Calculated properties

Calculations on magnesium indium telluride (MgIn₂Te₄) (I4̄) with DFT-HSE06 yield a theoretical min. direct gap of 2.03 eV.

With DFT-HSE06, we obtain for Ca₄Zr₃O₁₀ (Pbca) a theoretical min. direct gap of 5.76 eV, a theoretical density of 4.37 g/cc and a decomposition energy ΔE_d (compound minus competing phases) of 14 meV atom⁻¹.

Calculations on Ge₃TeSe₂ (P3m1) with r²SCANh yield a theoretical min. direct gap of 1.12 eV, a theoretical density of 5.53 g/cc and a decomposition energy ΔE_d (compound minus competing phases) of 91 meV atom⁻¹.

Calculations on tribromofluoromethane (CBr₃F) (Pnma) with HSE06+D3 yield a theoretical min. direct gap of 4.81 eV, a theoretical density of 3.44 g/cc and a decomposition energy ΔE_d (compound minus competing phases) of 202 meV atom⁻¹.